Relaxed structures from a DFT study of In on Si's site near the interface of amorphous SiO2 on amorphous InGaZnO4

They can include metastable forms and reference structures, such as a clean host or a free molecule. Learned potentials proposed many of the starting structures, and made any amorphous part.

A periodic cell (Ga40In41O300Si69Zn40, charge +1), relaxed in HSE06:
490
Lattice="11 11 0 -11 11 0 0 0 26.3236" pbc="T T T"
Si 9.479 10.164 0.012
O -6.643 14.241 0.001
O -4.46 15.567 0.048
Si -1.783 10.032 0.108
O -6.264 10.119 0.123
O 9.991 11.643 0.113
Si 2.944 7.915 0.204
O -3.468 9.943 0.153
O 7.818 10.096 0.277
O -1.304 11.508 0.341
O -4.344 12.857 0.319
Zn -1.853 2.277 0.431
O 6.996 12.951 0.379
O 4.786 14.649 0.534
Zn 0.522 5.838 0.608
Zn -2.151 13.12 0.575
Zn 0.369 16.75 0.565
O 1.577 18.356 0.57
O -1.376 6.216 0.705
O 1.402 7.699 0.711
Ga -4.781 11.122 0.739
Ga 6.41 11.262 0.747
O 2.193 13.541 0.744
O 1.938 2.268 0.783
O 6.825 7.484 0.799
In -5.603 5.679 0.914
In 5.245 6.156 0.891
O -8.908 10.247 0.912
O 2.63 10.601 0.971
O -1.54 17.017 1.006
O -4.341 7.324 1.098
O -0.844 20.127 1.079
O -1.196 9.064 1.287
O 4.092 8.042 1.369
In -2.224 18.683 1.86
Ga 1.005 19.754 1.886
In -2.441 7.469 1.963
O -1.949 3.211 2.119
Zn 2.901 14.869 2.061
Ga 0.543 8.624 2.173
In 1.927 12.005 2.248
O -1.992 14.169 2.172
O 0.982 15.724 2.206
O 0.885 4.793 2.261
In -9.145 11.973 2.319
O -5.011 10.804 2.501
O 6.037 10.846 2.471
O 4.37 5.341 2.572
Zn 4.643 9.389 2.65
O 4.269 16.314 2.666
Zn -6.423 9.385 2.807
Ga -0.384 3.604 2.939
Zn 2.663 4.285 2.893
O -8.329 8.443 2.907
Ga -0.371 14.598 2.881
O -0.548 7.347 3.147
O 0.656 10.333 3.086
O -5.055 13.803 3.144
O -0.117 18.519 3.051
O 5.955 13.769 3.219
O 0.717 21.265 3.183
O 0.436 13.03 3.34
Zn 7.814 13.397 3.304
O 0.385 2.019 3.409
O 1.992 8.161 3.357
O -7.544 10.936 3.405
O 3.493 10.729 3.513
O 3.118 13.433 3.466
Zn -3.19 13.469 3.489
O 8.119 8.568 3.584
O -7.957 13.531 3.579
Zn 3.534 7.025 3.723
O -3.025 8.515 3.731
Zn 3.613 17.931 3.749
Ga 5.514 15.44 3.818
Ga -5.428 15.494 3.754
O -4.035 5.573 3.939
Zn -3.678 10.294 3.901
Zn 7.369 10.301 3.876
O -3.997 16.612 3.893
Zn 0.717 16.927 3.89
Zn 0.579 6.016 4.111
In 4.978 12.127 4.064
In -6.018 12.22 4.059
Ga -8.811 9.83 4.231
O 8.512 11.846 4.234
O -5.947 8.164 4.296
O 5.032 8.165 4.256
Ga 2.08 9.806 4.267
O -2.496 11.81 4.268
O 2.434 5.59 4.546
O -0.715 15.534 4.492
O -0.751 4.472 4.577
In -0.412 11.63 4.65
In -0.416 0.603 4.709
Zn 6.759 7.393 4.819
In -1.119 19.161 4.786
Zn -4.269 7.34 4.915
In -1.283 8.212 4.897
O 2.345 17.106 4.927
Ga 2.52 13.169 5.215
O 6.13 10.831 5.298
O -4.94 10.867 5.286
Ga -8.492 13.138 5.308
In -2.683 4.868 5.43
O 1.668 11.546 5.435
O -6.235 15.554 5.428
In -2.653 15.965 5.401
O -9.309 11.507 5.476
O 4.705 15.553 5.466
O -3.733 14.153 5.556
O -0.398 9.808 5.715
O 7.19 14.137 5.65
O -0.503 20.813 5.736
O -8.38 8.989 5.763
O 2.62 9.039 5.847
O -2.504 17.986 5.794
O -2.469 6.871 5.921
O 4.21 12.842 5.947
O 0.183 6.976 6.026
Zn -6.014 9.291 6.012
Zn 4.947 9.278 5.995
O -6.77 12.869 5.966
O 0.131 18.006 6.102
Ga 3.108 4.949 6.21
O 1.822 14.548 6.249
O -0.922 12.87 6.307
Zn -0.168 14.671 6.306
Ga 3.093 15.968 6.286
O -0.956 1.82 6.358
O 1.822 3.507 6.376
Zn -0.185 3.602 6.392
In 7.871 12.249 6.38
In -3.084 12.282 6.391
Ga 1.833 18.514 6.539
Ga 1.739 7.672 6.68
Ga -5.395 14.523 6.75
Ga 5.587 14.512 6.78
O -4.791 7.949 6.976
O 6.18 7.96 6.973
O -1.588 4.743 7.317
O 2.872 6.39 7.296
In -9.005 10.46 7.334
In 1.991 10.534 7.327
O -1.574 15.803 7.276
O -2.82 10.475 7.356
O 2.946 17.366 7.448
Ga -1.04 6.574 7.483
O 8.154 10.513 7.462
Ga -0.998 17.622 7.546
Zn -0.961 9.851 7.612
O -6.778 10.138 7.622
O 4.217 10.149 7.632
O -4.884 12.843 7.623
O -4.406 15.907 7.647
Zn -0.986 20.817 7.618
O -4.446 4.908 7.698
Ga -6.506 11.957 7.698
Ga 4.481 11.96 7.712
O 6.087 12.83 7.657
Ga -3.479 8.847 7.899
Ga 7.486 8.859 7.89
O -7.029 14.932 7.891
O 3.954 14.899 7.916
O -1.77 8.124 8.21
O -8.275 12.263 8.204
O 2.725 12.282 8.238
O 1.532 19.594 8.198
O 1.51 8.645 8.277
O -1.825 19.113 8.254
Zn -0.692 1.63 8.405
Ga 2.353 3.033 8.429
Zn -5.31 6.618 8.412
Zn 5.717 6.62 8.392
Zn -0.651 12.688 8.351
O -2.533 13.236 8.448
O -10.715 10.963 8.486
O 0.286 11.009 8.468
O 8.441 13.221 8.485
Ga 2.373 14.041 8.507
Ga -3.078 4.02 8.64
Ga -3.056 15.037 8.611
O 0.354 6.136 8.735
O 0.515 3.229 8.777
O 0.544 14.266 8.764
O 0.351 17.159 8.801
In 2.275 6.924 9.408
Ga -4.227 12.516 9.43
Ga 6.77 12.492 9.447
In 2.286 17.971 9.415
O -6.652 7.642 9.503
O 4.312 7.61 9.456
O 6.83 9.129 9.612
O -4.136 9.159 9.603
Ga -0.246 4.675 9.659
O -5.986 11.721 9.695
O 4.999 11.701 9.735
Ga -0.23 15.683 9.687
In -6.246 9.618 9.766
In 4.734 9.591 9.761
Zn -6.207 15.073 9.818
O -2.072 4.905 9.932
O -4.4 14.332 9.931
Zn 4.806 15.093 9.86
O -2.063 15.9 9.923
O 6.593 14.318 9.959
Zn 0.88 20.64 10.028
Zn 0.89 9.639 10.054
O -7.91 14.02 10.232
O 3.11 14.027 10.284
O -4.699 6.158 10.445
O -4.701 17.155 10.414
O 3.477 5.544 10.566
O 3.487 16.569 10.58
O -8.161 10.128 10.748
O 2.826 10.117 10.763
O -3.347 11.751 10.838
In -2.673 9.737 10.946
In 8.32 9.712 10.921
O -0.712 10.374 10.876
O 10.279 10.36 10.891
O 7.645 11.732 10.862
In -7.889 12.129 10.998
In 3.14 12.117 11.02
O 1.382 7.966 11.089
O 1.383 19.001 11.1
Ga -3.069 5.838 11.239
Ga -3.071 16.846 11.219
O 0.52 4.978 11.314
Ga -6.217 6.742 11.326
Ga 4.776 6.716 11.304
O 0.533 15.98 11.34
O -1.233 2.511 11.462
Zn 2.343 4.261 11.524
O -1.229 13.522 11.451
Zn 2.364 15.292 11.549
O -2.014 7.262 11.695
O -2.012 18.267 11.68
In -3.248 13.655 11.847
Ga -0.423 0.903 11.893
Ga -0.41 11.917 11.884
In 7.747 13.647 11.853
O 1.275 1.6 12.014
O -6.241 8.515 12.049
O 4.763 8.488 12.005
O 1.286 12.607 12.008
O -5.269 13.503 12.35
In 0.129 6.9 12.363
O 5.72 13.52 12.36
In 0.135 17.915 12.359
Zn -0.416 3.838 12.636
O -3.383 4.63 12.594
Zn -0.432 14.851 12.637
O -3.401 15.638 12.57
In -8.296 8.931 12.735
In 2.698 8.902 12.718
O 7.59 9.486 12.843
O -3.413 9.51 12.858
O 4.571 5.708 13.051
O -7.388 12.134 13.057
O 3.61 12.142 13.08
O 4.591 16.721 13.058
O 2.202 6.857 13.374
O -1.069 11.055 13.438
O 2.217 17.877 13.375
O 2.464 4.165 13.453
Zn -2.484 7.904 13.54
Ga -5.239 9.211 13.535
Ga 5.772 9.185 13.491
O 9.931 11.046 13.457
Si -5.881 12.544 13.533
Si 5.126 12.54 13.535
O 2.482 15.19 13.477
Zn -2.475 18.892 13.537
O 5.937 11.134 13.623
O -0.683 5.488 13.698
O -0.588 8.392 13.69
O 1.378 10.132 13.725
O -5.061 11.147 13.679
O -0.737 16.508 13.669
O -0.581 19.39 13.709
O -9.618 10.145 13.753
Si 3.125 5.619 13.881
Zn -3.084 11.211 13.881
Zn 7.912 11.189 13.853
In -5.043 15.227 13.884
In 5.969 15.222 13.897
Si 3.148 16.646 13.886
In 1.929 2.053 14.03
In 1.931 13.079 14.021
O 8.243 13.103 14.041
Si -0.147 9.878 14.138
O -2.746 13.126 14.05
O -0.12 2.682 14.162
O -0.115 13.697 14.152
Si -0.144 20.877 14.161
O 6.652 7.728 14.362
O -4.359 7.756 14.383
O -6.906 9.241 14.522
O 4.096 9.195 14.458
O 5.13 13.533 14.779
O -5.897 13.551 14.765
Si -1.508 2.557 14.998
Si -1.491 13.569 15.005
Si -1.214 5.468 15.223
Si -1.203 16.485 15.215
O -2.339 6.651 15.363
O -2.33 17.658 15.409
O -4.625 5.305 15.522
O 3.434 5.643 15.463
O -4.604 16.284 15.512
O 3.475 16.689 15.464
O -1.872 4.036 15.561
Si -3.981 6.734 15.596
O -1.833 15.047 15.585
Si -3.982 17.722 15.595
O -0.594 10.019 15.704
O -0.578 21.026 15.73
Si 4.077 9.678 16.019
O -8.907 12.98 16.007
O 2.071 13.004 16
Si -6.913 9.695 16.094
O 0.075 16.788 16.141
O -1.245 1.557 16.235
O -0.005 5.763 16.233
O 5.413 10.57 16.19
O -1.217 12.552 16.227
O -5.579 10.582 16.3
O 2.784 10.524 16.437
O -3.067 10.816 16.393
O 7.928 10.784 16.36
O -8.21 10.518 16.555
Si -1.454 11.01 16.637
Si 9.533 11.013 16.64
Si 3.59 5.111 16.991
O -4.295 7.414 17.021
O 6.65 7.404 17.004
O 4.22 8.451 17.04
O -6.609 14.736 17.025
O 4.422 14.744 17.01
Si 3.655 16.139 16.977
O -6.735 8.446 17.084
Si 6.533 11.189 17.143
Si 2.499 11.975 17.13
Si -4.439 11.201 17.229
Si -8.516 11.995 17.19
O 6.34 12.783 17.304
O -4.681 12.787 17.39
O 2.094 4.945 17.597
O 2.159 15.971 17.584
Si 0.65 16.536 17.615
Si 0.58 5.484 17.699
Si 5.256 7.495 17.823
O 4.454 6.11 17.932
Si -5.68 7.503 17.854
Si 5.001 13.528 17.865
Si -6.019 13.557 17.93
O 4.526 17.109 17.937
O 3.831 12.417 17.959
O -7.203 12.454 18.045
O -1.058 10.72 18.162
O 9.895 10.755 18.178
O 1.344 11.798 18.247
O -9.722 11.875 18.269
O -0.318 15.506 18.401
O 0.646 17.975 18.36
O -0.377 4.451 18.504
O 0.568 6.898 18.48
O 6.484 10.532 18.61
O -4.38 10.529 18.701
Si -0.033 11.626 19.037
Si -0.084 0.643 19.079
O -0.824 13.02 19.219
O -5.184 8.084 19.291
O 5.725 8.095 19.255
O 5.426 14.109 19.324
O -0.905 2.005 19.384
O -5.563 14.202 19.351
O 2.718 19.164 19.572
O 2.609 8.064 19.689
Si -0.553 14.532 19.658
Si -0.579 3.519 19.803
Si 5.867 9.627 19.784
Si 1.352 18.313 19.757
Si 1.2 7.29 19.898
Si -5.003 9.603 19.86
O 4.351 10.015 20.229
O 3.18 4.019 20.316
O -6.518 10.019 20.266
O -10.777 10.874 20.457
O 0.242 10.951 20.468
O 1.738 16.923 20.472
O 0.74 14.491 20.605
O 3.241 14.671 20.646
Si 4.837 14.831 20.62
Si -6.249 14.931 20.609
O -1.77 15.073 20.577
O 0.757 3.443 20.676
O 0.216 8.315 20.674
O 5.104 16.429 20.704
O 0.384 19.234 20.668
O -1.765 4.117 20.78
O 1.422 5.976 20.804
Si -7.547 8.911 20.812
O 5.246 5.439 20.906
Si 3.379 8.886 20.858
O 6.793 9.816 21.078
Si 1.91 15.449 21.084
Si 1.892 4.464 21.173
O -4.163 9.722 21.229
Si 0.64 9.704 21.398
Si 0.746 20.661 21.364
O -8.667 9.713 21.646
O -6.872 7.754 21.737
O 4.202 7.817 21.744
O 2.23 9.643 21.721
O -5.96 14.024 21.92
O 5.477 14.176 21.94
Si -6.014 6.415 21.973
Si 5.182 6.564 22.076
O 6.714 7.096 22.141
Si -2.107 14.872 22.135
O -4.489 6.844 22.27
O -3.341 13.854 22.257
Si -1.943 4.056 22.377
Si 6.974 10.393 22.572
O 2.15 4.356 22.735
O 6.35 11.87 22.721
O 1.886 15.654 22.682
O -1.862 18.938 22.742
O -2.113 8.073 22.807
O -0.139 9.827 22.798
Si -4.218 10.324 22.752
O 8.576 10.537 22.805
O -4.932 11.778 22.765
Si -4.783 13.373 22.78
O 7.949 13.982 22.828
O -2.467 16.305 22.805
O 0.064 20.732 22.817
Si 6.424 13.441 22.987
O -0.84 14.359 23
Si -2.985 17.815 23.005
O -0.52 3.798 23.068
O -2.393 5.479 23.106
O -2.657 10.611 23.146
Si -3.181 6.936 23.154
O 4.335 16.566 23.225
Si -1.412 20.392 23.303
Si -1.557 9.476 23.443
O 4.75 5.962 23.498
O 6.343 9.42 23.676
O -4.895 9.325 23.802
Si 2.926 16.008 23.845
In 2.994 5.302 24.256
O -4.942 13.926 24.3
Si 0.135 3.746 24.539
O 5.914 13.785 24.486
O 1.064 2.422 24.611
Si -0.504 14.496 24.579
O -3.293 17.847 24.619
O -3.541 6.975 24.738
O 2.337 17.24 24.72
O 3.019 14.666 24.758
O 0.69 13.459 24.922
O -1.441 20.357 24.921
O -1.36 9.321 25.036
O 0.954 5.051 25.119
O -8.188 8.917 25.113
O 2.939 11.955 25.068
O -0.242 15.997 25.15
O -8.029 11.646 25.2
O -7.546 14.26 25.21
O -1.967 14.228 25.332
In 6.772 8.625 25.415
O 3.097 9.075 25.38
Si 2.236 13.397 25.445
O -1.194 3.651 25.506
In -2.361 5.398 25.509
In -4.877 8.414 25.632
Si -8.719 13.056 25.583
In -2.483 16.256 25.716
Si 2.743 18.413 25.739
Si 3.422 10.622 25.905
Si -5.024 14.12 25.864
O 3.469 6.432 25.969
Si -7.871 10.242 25.995
Si 6.088 14.166 26.043
O 5.06 10.594 26.056
O -4.041 4.539 26.212
O -6.695 7.14 26.184

A periodic cell (Ga40In41O300Si69Zn40, net moment 1 μB), relaxed in HSE06:
490
Lattice="11 11 0 -11 11 0 0 0 26.3236" pbc="T T T"
Si 9.491 10.175 0.04
Si -1.759 10.029 0.103
O -6.249 10.148 0.124
O -4.439 15.593 0.074
Si 2.948 7.906 0.168
O -3.442 9.949 0.158
O 9.991 11.648 0.244
O 7.823 10.096 0.258
O -1.251 11.495 0.337
O -4.233 12.847 0.389
O 6.988 12.97 0.382
Zn -1.869 2.29 0.462
O -6.516 14.161 0.514
Zn 0.529 5.838 0.604
Zn -2.138 13.098 0.554
O 4.774 14.659 0.557
Zn 0.375 16.746 0.56
O 1.576 18.366 0.555
O -1.375 6.183 0.739
O 1.4 7.703 0.665
Ga 6.425 11.27 0.738
O 2.19 13.535 0.737
O 1.986 2.366 0.838
O 6.804 7.488 0.814
Ga -4.755 11.131 0.757
In -5.606 5.704 0.926
In 5.234 6.13 0.891
O -8.903 10.253 0.916
O 2.661 10.61 0.954
O -1.535 17.012 0.988
O -4.331 7.338 1.097
O -0.845 20.106 1.082
O 4.112 8.046 1.316
O -1.176 9.048 1.273
In -2.242 18.673 1.831
Ga 0.994 19.721 1.892
In -2.422 7.463 1.967
Zn 2.921 14.862 2.047
O -1.903 3.233 2.149
Zn 2.841 3.836 2.07
Ga 0.565 8.632 2.144
In 1.936 12 2.24
O -1.965 14.153 2.16
O 0.994 15.721 2.202
O 1.015 4.768 2.256
In -9.158 11.914 2.291
O -5.003 10.771 2.51
O 6.035 10.85 2.454
O 4.258 5.313 2.551
Zn 4.621 9.39 2.613
O 4.276 16.319 2.675
Zn -6.414 9.353 2.8
Ga -0.308 3.604 2.933
O -8.332 8.412 2.904
Ga -0.357 14.589 2.877
O -0.483 7.325 3.135
O 0.663 10.342 3.067
O -0.114 18.498 3.052
O -5.061 13.792 3.152
O 5.98 13.77 3.22
O 0.71 21.234 3.181
O 2.058 8.211 3.253
Zn 7.845 13.422 3.321
O 0.42 2 3.405
O -7.539 10.888 3.398
O 0.469 13.039 3.369
Zn -3.195 13.472 3.45
O 8.128 8.581 3.549
O 3.501 10.744 3.495
O 3.133 13.435 3.454
O -7.915 13.492 3.495
Zn 3.539 6.998 3.68
O -2.988 8.506 3.716
Ga -5.518 15.472 3.728
Ga 5.53 15.439 3.816
Zn 3.613 17.916 3.768
O -4.012 5.561 3.905
Zn -3.651 10.28 3.895
Zn 7.368 10.306 3.854
O -4.065 16.576 3.854
Zn 0.718 16.913 3.887
Zn 0.703 5.97 4.014
In 4.984 12.132 4.046
In -6.02 12.187 4.037
O 5.046 8.172 4.206
Ga -8.812 9.804 4.224
Ga 2.097 9.803 4.248
O -2.497 11.819 4.242
O 8.521 11.845 4.229
O -5.939 8.147 4.304
O -0.728 15.53 4.483
O -0.686 4.491 4.559
In -0.414 11.615 4.631
In -0.408 0.601 4.711
Zn 6.752 7.386 4.732
In -1.129 19.155 4.772
Zn -4.251 7.333 4.896
In -1.242 8.149 4.896
O 2.336 17.093 4.939
O 2.387 6.068 4.955
Ga 2.502 13.146 5.193
Ga -8.493 13.167 5.223
O 6.138 10.838 5.285
O -4.916 10.86 5.285
In -2.635 4.882 5.399
O 1.672 11.511 5.426
O -6.284 15.531 5.415
In -2.684 15.96 5.361
O -9.301 11.519 5.452
O 4.714 15.561 5.463
O -3.745 14.147 5.564
O -0.431 9.803 5.681
O 7.217 14.159 5.653
O -2.55 17.981 5.725
O -0.498 20.803 5.727
O -8.403 8.971 5.763
O 2.651 9.004 5.811
O -2.518 6.878 5.905
O 4.2 12.838 5.923
O -6.785 12.857 5.934
Zn -5.994 9.287 6.012
Zn 4.948 9.264 5.962
O 0.14 6.993 6.102
O 0.108 17.997 6.105
O 1.81 14.527 6.239
O -0.956 1.835 6.345
O 1.83 3.52 6.318
Ga 3.128 4.95 6.295
O -0.931 12.855 6.292
Zn -0.19 14.658 6.288
Ga 3.09 15.944 6.291
Zn -0.168 3.619 6.391
In 7.864 12.245 6.365
In -3.095 12.259 6.367
Ga 1.857 7.503 6.528
Ga 1.817 18.493 6.539
Ga -5.394 14.499 6.717
Ga 5.602 14.524 6.773
O -4.806 7.954 6.998
O 6.155 7.957 6.979
O -1.591 4.754 7.316
In -9.023 10.455 7.307
In 1.996 10.456 7.308
O -1.605 15.803 7.252
O -2.812 10.473 7.369
O 8.152 10.503 7.445
O 2.952 6.35 7.463
Ga -1.008 6.581 7.544
O 2.925 17.345 7.454
Zn -0.949 9.806 7.579
O -6.791 10.136 7.604
O 4.235 10.143 7.612
O -4.896 12.82 7.607
O 6.078 12.832 7.637
O -4.445 15.894 7.646
Ga -0.997 17.597 7.558
Zn -0.995 20.794 7.605
O -4.464 4.908 7.721
Ga -6.527 11.958 7.67
Ga 4.466 11.96 7.668
Ga -3.484 8.848 7.899
Ga 7.469 8.851 7.876
O -7.03 14.871 7.89
O 3.937 14.876 7.898
O -1.79 8.114 8.242
O 1.516 8.591 8.212
O -8.29 12.241 8.206
O 2.709 12.248 8.208
O -1.843 19.091 8.225
O 1.525 19.587 8.2
Zn -0.665 12.649 8.323
Zn -0.702 1.619 8.378
Ga 2.35 3.006 8.444
Zn -5.302 6.626 8.428
Zn 5.663 6.619 8.373
O 0.284 10.976 8.449
O -2.544 13.229 8.433
O -10.73 10.951 8.468
O 8.433 13.218 8.475
Ga 2.352 14.005 8.478
Ga -3.072 4.023 8.624
Ga -3.071 15.031 8.587
O 0.524 14.24 8.748
O 0.513 3.218 8.758
O 0.343 6.118 8.797
O 0.343 17.134 8.808
In 2.269 6.95 9.412
Ga -4.234 12.505 9.41
Ga 6.754 12.5 9.432
In 2.28 17.957 9.416
O -6.665 7.639 9.514
O 4.326 7.628 9.502
O 6.837 9.145 9.603
O -4.152 9.163 9.601
Ga -0.244 4.642 9.687
In -6.26 9.618 9.741
In 4.738 9.608 9.739
O -5.998 11.717 9.691
O 4.991 11.712 9.722
Ga -0.237 15.649 9.689
Zn -6.209 15.078 9.81
Zn 4.788 15.078 9.832
O -2.074 4.876 9.947
O -4.406 14.32 9.923
O -2.07 15.882 9.909
Zn 0.886 9.621 10.005
O 6.583 14.32 9.952
Zn 0.884 20.634 10.016
O -7.917 14.013 10.24
O 3.087 14.014 10.261
O -4.698 17.149 10.414
O -4.689 6.179 10.452
O 3.491 5.543 10.571
O 3.496 16.553 10.58
O -8.165 10.121 10.754
O 2.826 10.111 10.752
O -3.351 11.748 10.825
In -2.672 9.734 10.924
In 8.316 9.737 10.907
O -0.709 10.361 10.868
O 10.284 10.36 10.887
O 7.638 11.747 10.851
In -7.873 12.122 11.007
In 3.135 12.11 11.008
O 1.377 7.975 11.101
O 1.379 18.989 11.098
Ga -3.065 5.837 11.239
Ga -3.07 16.835 11.207
O 0.528 4.957 11.336
Ga -6.217 6.737 11.33
Ga 4.782 6.727 11.3
O 0.53 15.963 11.337
O -1.228 13.512 11.45
O -1.227 2.505 11.465
Zn 2.363 4.273 11.531
Zn 2.364 15.278 11.542
O -2.004 7.255 11.696
O -2.003 18.246 11.68
In -3.252 13.654 11.822
In 7.748 13.658 11.835
Ga -0.412 0.898 11.895
Ga -0.408 11.903 11.872
O 1.285 1.588 12.024
O 4.763 8.489 12.029
O 1.286 12.596 12.008
O -6.248 8.503 12.065
In 0.132 6.894 12.365
O -5.264 13.5 12.358
O 5.727 13.522 12.365
In 0.13 17.903 12.355
Zn -0.416 3.831 12.647
O -3.386 4.631 12.594
Zn -0.436 14.84 12.639
O -3.391 15.63 12.566
In -8.297 8.92 12.735
In 2.699 8.903 12.714
O -3.418 9.504 12.837
O 7.591 9.491 12.827
O 4.58 5.71 13.065
O -7.378 12.133 13.068
O 3.615 12.141 13.071
O 4.587 16.719 13.07
O 2.207 6.853 13.388
O -1.064 11.046 13.433
O 2.21 17.867 13.377
O 2.476 4.165 13.461
Zn -2.483 7.907 13.534
Ga -5.239 9.209 13.537
Ga 5.772 9.191 13.496
O 9.938 11.041 13.457
Si -5.872 12.545 13.546
Si 5.127 12.542 13.536
O 2.482 15.181 13.472
Zn -2.478 18.894 13.521
O 5.943 11.138 13.63
O -0.705 5.487 13.693
O -0.588 8.385 13.7
O 1.381 10.126 13.737
O -5.055 11.145 13.686
O -0.728 16.497 13.675
O -0.586 19.382 13.708
O -9.617 10.127 13.762
Zn -3.078 11.208 13.842
Zn 7.917 11.194 13.835
Si 3.137 5.618 13.895
In -5.032 15.228 13.883
In 5.969 15.222 13.899
Si 3.14 16.637 13.891
In 1.94 2.065 14.03
O -2.743 13.116 14.042
In 1.931 13.069 14.015
O 8.251 13.104 14.037
Si -0.147 9.872 14.143
O -0.113 2.682 14.171
O -0.113 13.69 14.156
Si -0.145 20.867 14.164
O 6.668 7.746 14.374
O -4.34 7.767 14.397
O -6.898 9.242 14.535
O 4.098 9.208 14.469
O 5.124 13.534 14.782
O -5.884 13.555 14.776
Si -1.505 2.555 14.999
Si -1.494 13.56 15.001
Si -1.213 5.464 15.223
Si -1.205 16.473 15.216
O -2.333 6.647 15.389
O -2.324 17.651 15.412
O -4.628 5.311 15.521
O 3.444 5.626 15.479
O -4.604 16.294 15.51
O 3.451 16.679 15.474
O -1.87 4.032 15.567
Si -3.976 6.736 15.608
O -1.844 15.037 15.579
Si -3.973 17.727 15.6
O -0.602 10.018 15.706
O -0.585 21.018 15.732
Si 4.082 9.69 16.028
O -8.87 13.004 16.003
O 2.086 13.009 15.994
Si -6.908 9.709 16.102
O -1.239 1.554 16.234
O 0.022 5.749 16.204
O 5.41 10.592 16.201
O -1.217 12.55 16.228
O 0.067 16.76 16.153
O -5.582 10.607 16.309
O -3.068 10.818 16.422
O 7.927 10.79 16.37
O 2.784 10.527 16.452
O -8.209 10.53 16.556
Si -1.455 11.01 16.645
Si 9.533 11.012 16.642
Si 3.602 5.115 17.015
O -4.3 7.408 17.035
O 6.664 7.405 17.012
O 4.237 8.464 17.046
O 4.416 14.756 17.029
Si 3.635 16.143 16.992
O -6.727 8.467 17.102
Si 2.505 11.985 17.131
O -6.587 14.745 17.087
Si -4.44 11.21 17.248
Si 6.536 11.206 17.151
Si -8.506 12.012 17.188
O 6.344 12.801 17.31
O -4.676 12.795 17.433
O 2.102 4.958 17.617
O 2.142 15.973 17.611
Si 0.63 16.537 17.635
Si 0.589 5.513 17.684
Si 5.271 7.508 17.832
O 4.461 6.129 17.945
Si -5.684 7.509 17.868
Si 5.002 13.537 17.876
O 4.506 17.124 17.946
O 3.836 12.423 17.964
Si -6.015 13.553 17.988
O -7.202 12.452 18.066
O -1.044 10.726 18.168
O 9.901 10.766 18.182
O 1.347 11.825 18.246
O -9.731 11.909 18.244
O 0.629 17.995 18.344
O 0.581 6.958 18.412
O -0.349 15.536 18.448
O -0.391 4.509 18.501
O 6.493 10.554 18.62
O -4.389 10.525 18.713
Si -0.028 11.646 19.039
Si -0.086 0.684 19.063
O -0.828 13.034 19.217
O -0.919 2.045 19.342
O -5.184 8.084 19.309
O 5.745 8.115 19.259
O 5.424 14.107 19.341
O -5.574 14.152 19.434
O 2.704 19.155 19.576
O 2.619 8.103 19.658
Si -0.592 14.542 19.692
Si 1.312 18.346 19.75
Si -0.593 3.554 19.786
Si 1.206 7.331 19.841
Si 5.881 9.645 19.794
Si -5.014 9.608 19.876
O 4.366 10.033 20.236
O -6.534 10.013 20.267
O 3.184 4.015 20.367
O -10.756 10.944 20.452
O 0.259 10.981 20.472
O 1.645 16.962 20.501
O 0.748 3.462 20.645
O 0.222 8.345 20.633
O 0.698 14.514 20.644
O 3.198 14.742 20.552
Si 4.798 14.833 20.62
O -1.835 15.028 20.609
O 0.345 19.303 20.623
O 1.416 5.993 20.702
Si -6.249 14.918 20.68
O 5.13 16.417 20.731
O -1.775 4.136 20.772
Si -7.558 8.902 20.815
Si 3.39 8.897 20.848
O 5.265 5.431 20.918
O 6.809 9.841 21.086
Si 1.877 15.483 21.079
Si 1.866 4.499 21.152
O -4.183 9.757 21.247
Si 0.737 20.709 21.345
Si 0.649 9.718 21.386
O -8.677 9.709 21.643
O -6.877 7.744 21.735
O 4.214 7.818 21.716
O 2.238 9.647 21.714
Si -5.997 6.419 21.987
O -5.985 14.061 22.031
O 5.332 14.128 21.962
Si 5.189 6.567 22.08
O 6.724 7.1 22.146
Si -2.127 14.9 22.188
O -4.476 6.864 22.274
Si -1.971 4.051 22.369
O -3.393 13.947 22.428
Si 6.965 10.409 22.588
O 2.03 4.46 22.721
O 6.31 11.873 22.745
O 1.928 15.659 22.677
O -2.103 8.083 22.792
O -0.133 9.831 22.784
Si -4.218 10.356 22.773
O 8.56 10.591 22.84
O -4.923 11.811 22.821
O 7.851 14.031 22.762
O -2.405 16.368 22.823
O -1.871 19.001 22.763
O 0.053 20.79 22.791
Si -4.83 13.411 22.933
Si 6.352 13.45 22.986
O -0.834 14.375 23.004
Si -2.977 17.86 23.026
O -0.577 3.705 23.077
O -2.374 5.487 23.101
O -2.648 10.622 23.146
Si -3.162 6.942 23.152
O 4.367 16.577 23.249
Si -1.409 20.453 23.317
Si -1.55 9.483 23.434
O 4.74 5.979 23.495
O 6.345 9.409 23.672
O -4.888 9.34 23.813
Si 2.946 16.029 23.854
In 3.007 5.233 24.262
O 5.885 13.801 24.498
O -5.036 13.873 24.473
Si 0.074 3.708 24.56
Si -0.476 14.505 24.58
O -3.29 17.882 24.638
O 0.966 2.374 24.729
O -3.52 6.991 24.737
O 2.357 17.281 24.697
O 3.025 14.693 24.776
O 0.714 13.453 24.896
O -1.367 20.432 24.928
O -1.35 9.318 25.025
O 0.865 5.032 25.126
O -8.176 8.958 25.119
O 2.975 11.968 25.059
O -7.647 14.345 25.107
O -0.196 16.001 25.144
O -8.031 11.714 25.265
O -1.931 14.239 25.337
In 6.702 8.636 25.439
O 3.107 9.08 25.352
Si 2.252 13.402 25.439
O -1.286 3.629 25.495
In -2.367 5.409 25.523
In -4.863 8.433 25.64
Si -8.671 13.178 25.583
In -2.496 16.249 25.706
Si 2.749 18.448 25.732
Si 3.442 10.62 25.886
O 3.457 6.416 25.956
Si -7.858 10.289 25.999
O 5.087 10.573 26.035
Si -5.082 14.109 26.055
Si 6.072 14.184 26.054
O -4.068 4.564 26.212
O -6.693 7.166 26.191
